DFT results

compound	space group	case	method	remark	result
In$_{6}$NiCo	Pmn2$_{1}$	-	LDA	doubtful: the average over energy may be far from the value at the Fermi level itself, and can even change the other way	density of states N(E) averaged over approximately E$_{F}$ ± 0.4 eV 0.503 states/eV per atom
Mo$_{2}$WZrS$_{8}$	P$\bar{6}$m2	rhenium dopant on a molybdenum site (ReMo), 1 out of 6	OFR2	-	density of states N(E) averaged over approximately E$_{F}$ ± 0.4 eV 0.265 states/eV per atom
Au$_{5}$Pt$_{5}$Ba$_{2}$	Pmmm	mercury dopant on a gold site (HgAu) (next to 2 Au and 4 Pt), 10% Hg doping	PBEsol	-	density of states N(E) averaged over approximately E$_{F}$ ± 0.4 eV 0.450 states/eV per atom
ordered Sr$_{0.5}$Ca$_{0.5}$Mg$_{2}$Ag	Pmm2	-	MS1	-	density of states N(E) averaged over approximately E$_{F}$ ± 0.4 eV 0.585 states/eV per atom
RuO$_{2}$	P4$_{2}$/mnm	cobalt dopant on a ruthenium site (CoRu), 12.5% Co doping	HSE06	-	density of states N(E) averaged over approximately E$_{F}$ ± 0.4 eV 0.238 states/eV per atom
tetragonal CuSrO$_{2}$	-	-	PBEsol+SOC	-	density of states N(E) averaged over approximately E$_{F}$ ± 0.4 eV 0.230 states/eV per atom
SrAgIn2Sn	I4mm	neutral Ag interstitial, 25-atom cell	PBEsol	-	density of states N(E) averaged over approximately E$_{F}$ ± 0.4 eV 0.289 states/eV per atom
ordered Zr$_{0.25}$Ti$_{0.75}$Sb$_{0.5}$P$_{0.5}$	P3m1	neutral titanium antisite on the antimony site (TiSb) (next to 6 Ti), 32-atom host supercell	MN15-L	-	density of states N(E) averaged over approximately E$_{F}$ ± 0.4 eV 0.551 states/eV per atom
Ir3Cu2	R-3m	Fe substituting for Ir (next to 6 Cu and 6 Ir), 1 in 21	PBEsol	-	density of states N(E) averaged over approximately E$_{F}$ ± 0.4 eV 0.863 states/eV per atom; DOS spin polarization near E$_{F}$ -3.30 %; total spin magnetic moment of the cell 3.444 μ_B; largest on-site spin moment 2.674 μ_B
delta-SnAu	P6$_{3}$/mmc	-	r2SCAN+rVV10	-	density of states N(E) averaged over approximately E$_{F}$ ± 0.4 eV 0.306 states/eV per atom
AuPd$_{8}$Sr$_{3}$	C2/m	neutral strontium antisite on the palladium site (SrPd) (7-fold site), 36-atom host supercell	r2SCAN+SOC	-	density of states N(E) averaged over approximately E$_{F}$ ± 0.4 eV 0.459 states/eV per atom
Pt$_{4}$TiSe$_{8}$Te$_{2}$	P3m1	neutral titanium antisite on the platinum site (TiPt) (site 4 of 4), 45-atom host supercell	r2SCAN+D3(BJ)	-	density of states N(E) averaged over approximately E$_{F}$ ± 0.4 eV 0.402 states/eV per atom; DOS spin polarization near E$_{F}$ 8.39 %; total spin magnetic moment of the cell 0.325 μ_B; largest on-site spin moment 0.122 μ_B
GaZr$_{4}$PN$_{2}$	P$\bar{6}$m2	oxygen dopant on a nitrogen site (ON), 1 out of 8	PBEsol	-	density of states N(E) averaged over approximately E$_{F}$ ± 0.4 eV 0.330 states/eV per atom
Hf$_{2}$CSb	R$\bar{3}$m	-	MS1	-	density of states N(E) averaged over approximately E$_{F}$ ± 0.4 eV 0.552 states/eV per atom
NiPtF$_{2}$	R$\bar{3}$m	neutral native fluorine interstitial (F$_{\mathrm{i}}$), 36-atom host supercell	r2SCAN	doubtful	density of states N(E) averaged over approximately E$_{F}$ ± 0.4 eV 0.407 states/eV per atom; DOS spin polarization near E$_{F}$ -34.37 %; total spin magnetic moment of the cell 22.2 μ_B
CuIn2Bi2	C2/c	neutral In-on-Bi antisite, 30-atom cell	r2SCAN+SOC	-	density of states N(E) averaged over approximately E$_{F}$ ± 0.4 eV 0.387 states/eV per atom
In$_{7}$AuSr$_{2}$	P4mm	-	r2SCAN	-	density of states N(E) averaged over approximately E$_{F}$ ± 0.4 eV 0.282 states/eV per atom
MoNbAs$_{2}$	Pc	-	optPBE-vdW	-	density of states N(E) averaged over approximately E$_{F}$ ± 0.4 eV 0.548 states/eV per atom
Zn$_{4}$Au$_{2}$Mg$_{3}$	C2/m	lithium dopant on a zinc site (LiZn) (next to 2 Au, 6 Mg and 2 Zn), 1 out of 16	LDA	-	density of states N(E) averaged over approximately E$_{F}$ ± 0.4 eV 0.296 states/eV per atom
SnGaMg$_{14}$	P$\bar{6}$m2	neutral gallium antisite on the magnesium site (GaMg) (next to 12 Mg), 32-atom host supercell	SG4	-	density of states N(E) averaged over approximately E$_{F}$ ± 0.4 eV 0.418 states/eV per atom
Rh$_{3}$TiZr$_{2}$	Immm	neutral rhodium antisite on the zirconium site (RhZr), 36-atom host supercell	HSE06	-	density of states N(E) averaged over approximately E$_{F}$ ± 0.4 eV 0.415 states/eV per atom
L21 SnCo$_{2}$Mn	-	cadmium dopant on a tin site (CdSn), 25% Cd doping	PBEsol	doubtful	density of states N(E) averaged over approximately E$_{F}$ ± 0.4 eV 0.667 states/eV per atom; DOS spin polarization near E$_{F}$ 32.49 %
SnRh$_{3}$Sr$_{2}$	R$\bar{3}$m	lead dopant on a tin site (PbSn), 1 out of 4	r2SCAN	-	density of states N(E) averaged over approximately E$_{F}$ ± 0.4 eV 0.587 states/eV per atom
WNb$_{5}$CN$_{5}$	Cm	neutral nitrogen vacancy (VN) (site 5 of 5), 36-atom host supercell	r2SCAN	-	density of states N(E) averaged over approximately E$_{F}$ ± 0.4 eV 0.255 states/eV per atom